{"formula": "Sr2Co2O5", "sg": "Cc, #9", "xc": "r²SCAN", "ρ [g cm⁻³]": 5.17, "E_hull (compound itself excluded from the hull) [meV/atom]": 31, "cohesive energy (E_coh) [eV/atom]": 5.13}
{"formula": "ScZrSi2", "sg": "Pmn21, #31", "xc": "r²SCAN", "ρ [g cm⁻³]": 4.48, "E_hull (compound itself excluded from the hull) [meV/atom]": 19, "cohesive energy (E_coh) [eV/atom]": 5.67, "DOS at the Fermi level [per eV per atom]": 0.46}
{"formula": "VO (vanadium monoxide)", "sg": "P63/mmc, #194", "xc": "r²SCAN", "ρ [g cm⁻³]": 5.74, "cohesive energy (E_coh) [eV/atom]": 5.97, "measured": "VO (Fm-3m): cohesive energy = 1195 kJ/mol, or 6.193 eV per atom (heats of formation); VO (rock-salt, Fm-3m): density = 5.55 g/cm³ (298 K, highly defective lattice with vacancies, pyknometry)"}
{"formula": "brannerite-type MnV2O6", "sg": "C2/m", "xc": "r²SCAN", "ρ [g cm⁻³]": 4.18, "E_hull (compound itself excluded from the hull) [meV/atom]": -15, "cohesive energy (E_coh) [eV/atom]": 5.75}
{"formula": "Pa2OsAs", "sg": "R-3m", "xc": "GGA-PBEsol", "ρ [g cm⁻³]": 13.24, "DOS at the Fermi level [per eV per atom]": 1.34}
{"formula": "Mg3Cd2O4(OH)2", "sg": "P-3m1, #164", "xc": "r2SCAN+rVV10", "ρ [g cm⁻³]": 5.07, "E_hull (compound itself excluded from the hull) [meV/atom]": 44, "cohesive energy (E_coh) [eV/atom]": 4.32}
{"formula": "Na2CuP4O12", "sg": "C2/c, #15", "xc": "r²SCAN", "ρ [g cm⁻³]": 2.91, "E_hull (compound itself excluded from the hull) [meV/atom]": -4, "cohesive energy (E_coh) [eV/atom]": 5.03}
{"formula": "KCu2TaSe4", "sg": "Ama2, #40", "xc": "GGA-PBE", "ρ [g cm⁻³]": 5.05, "E_hull (compound itself excluded from the hull) [meV/atom]": 1, "cohesive energy (E_coh) [eV/atom]": 4.06}
{"formula": "Lu2ZnO4", "sg": "Fd-3m, #227", "xc": "r²SCAN", "ρ [g cm⁻³]": 8.48, "E_hull (compound itself excluded from the hull) [meV/atom]": 140, "cohesive energy (E_coh) [eV/atom]": 6.16}
{"formula": "Ba3SrSnTeS4", "sg": "P4/nmm, #129", "xc": "r²SCAN", "ρ [g cm⁻³]": 4.53, "cohesive energy (E_coh) [eV/atom]": 4.49}
{"formula": "BaSr4O5", "sg": "I4/mmm, #139", "xc": "r2SCAN+rVV10", "ρ [g cm⁻³]": 5.28, "E_hull (compound itself excluded from the hull) [meV/atom]": 27, "cohesive energy (E_coh) [eV/atom]": 5.40}
{"formula": "UNbO4(OH)2", "sg": "P21", "xc": "r2SCAN+rVV10", "ρ [g cm⁻³]": 5.92, "cohesive energy (E_coh) [eV/atom]": 6.00}
{"formula": "W2CuAl2", "sg": "I4/mmm", "xc": "r²SCAN", "ρ [g cm⁻³]": 10.97, "E_hull (compound itself excluded from the hull) [meV/atom]": 89, "cohesive energy (E_coh) [eV/atom]": 5.47, "DOS at the Fermi level [per eV per atom]": 0.41}
{"formula": "ReF4 (rhenium tetrafluoride)", "sg": "P2/c, #13", "xc": "r²SCAN", "ρ [g cm⁻³]": 5.91, "E_hull (compound itself excluded from the hull) [meV/atom]": 81, "cohesive energy (E_coh) [eV/atom]": 4.34, "measured": "ReF4 (tetragonal): density = 7.49 g/cm³ (298 K)"}
{"formula": "RuVO4", "sg": "Cm, #8", "case": "spin-paired calculation", "xc": "r²SCAN", "ρ [g cm⁻³]": 5.88, "cohesive energy (E_coh) [eV/atom]": 5.62, "DOS at the Fermi level [per eV per atom]": 0.591}
{"formula": "CeFe2P2", "sg": "I4/mmm, #139", "xc": "GGA-PBE", "ρ [g cm⁻³]": 7.03, "cohesive energy (E_coh) [eV/atom]": 5.25, "DOS at the Fermi level [per eV per atom]": 0.68}
{"formula": "Ra2SrUO6", "sg": "R-3, #148", "xc": "r²SCAN", "ρ [g cm⁻³]": 8.05, "cohesive energy (E_coh) [eV/atom]": 6.01}
{"formula": "ScVF6", "sg": "Fm-3m, #225", "xc": "r2SCAN+U", "ρ [g cm⁻³]": 2.83, "E_hull (compound itself excluded from the hull) [meV/atom]": 6}
{"formula": "Na9(N3)I8", "sg": "Immm, #71", "xc": "GGA-PBE", "ρ [g cm⁻³]": 3.35, "E_hull (compound itself excluded from the hull) [meV/atom]": 20, "cohesive energy (E_coh) [eV/atom]": 2.82}
{"formula": "SrZrN2", "sg": "R-3m, #166", "xc": "r²SCAN", "ρ [g cm⁻³]": 5.89, "E_hull (compound itself excluded from the hull) [meV/atom]": -85}
{"formula": "ThCr2Si2-type CeIr2Si2", "xc": "GGA-PBE", "ρ [g cm⁻³]": 11.32, "E_hull (compound itself excluded from the hull) [meV/atom]": 7, "cohesive energy (E_coh) [eV/atom]": 6.67, "DOS at the Fermi level [per eV per atom]": 0.82}
{"formula": "NaGaO2", "sg": "Pna21", "xc": "r²SCAN", "ρ [g cm⁻³]": 3.95, "E_hull (compound itself excluded from the hull) [meV/atom]": -118, "cohesive energy (E_coh) [eV/atom]": 4.46, "measured": "density = 3.91 g/cm³ (β-NaFeO2 type)"}
{"formula": "WC-type VN", "sg": "P-6m2", "xc": "r²SCAN", "ρ [g cm⁻³]": 6.36, "cohesive energy (E_coh) [eV/atom]": 6.09, "DOS at the Fermi level [per eV per atom]": 0.102, "measured": "VN (NaCl type, Fm-3m): cohesive energy = 6.395 eV per atom; VN (cubic, Fm-3m): density = 6.04 g/cm³"}
{"formula": "GdOsB2", "sg": "Pnma, #62", "xc": "r²SCAN", "ρ [g cm⁻³]": 12.13, "cohesive energy (E_coh) [eV/atom]": 6.68, "DOS at the Fermi level [per eV per atom]": 0.40}
{"formula": "CeEuAl2O6", "sg": "Fm-3m, #225", "xc": "GGA-PBE", "ρ [g cm⁻³]": 6.87, "E_hull (compound itself excluded from the hull) [meV/atom]": 33, "cohesive energy (E_coh) [eV/atom]": 6.29, "DOS at the Fermi level [per eV per atom]": 1.16}
{"formula": "Mo7(PO4)2(P2O7)5", "sg": "C2/m, #12", "xc": "r2SCAN+U", "ρ [g cm⁻³]": 3.49, "E_hull (compound itself excluded from the hull) [meV/atom]": 18, "DOS at the Fermi level [per eV per atom]": 0.08}
{"formula": "Rb2Au2P2Se6", "sg": "C2/m", "xc": "optB86b-vdW", "ρ [g cm⁻³]": 5.47, "E_hull (compound itself excluded from the hull) [meV/atom]": -22}
{"formula": "Li2Nb3Tc3Te6", "sg": "P-6, #174", "xc": "r2SCAN+rVV10", "ρ [g cm⁻³]": 6.83, "cohesive energy (E_coh) [eV/atom]": 4.71}
{"formula": "Ti3TaNb6", "sg": "P4mm", "xc": "GGA-PBE", "ρ [g cm⁻³]": 8.22, "E_hull (compound itself excluded from the hull) [meV/atom]": 48, "cohesive energy (E_coh) [eV/atom]": 6.54, "DOS at the Fermi level [per eV per atom]": 1.83}
{"formula": "MnVO3", "sg": "Cc, #9", "xc": "r2SCAN+U", "ρ [g cm⁻³]": 4.88, "E_hull (compound itself excluded from the hull) [meV/atom]": 68}
{"formula": "Ca2Pt2Sn", "sg": "C2/c, #15", "xc": "r²SCAN", "ρ [g cm⁻³]": 8.66, "cohesive energy (E_coh) [eV/atom]": 4.78, "DOS at the Fermi level [per eV per atom]": 0.50}
{"formula": "MnCoRhP", "sg": "P4/nmm", "xc": "r²SCAN", "ρ [g cm⁻³]": 8.44, "E_hull (compound itself excluded from the hull) [meV/atom]": 224, "cohesive energy (E_coh) [eV/atom]": 4.57, "DOS at the Fermi level [per eV per atom]": 0.28}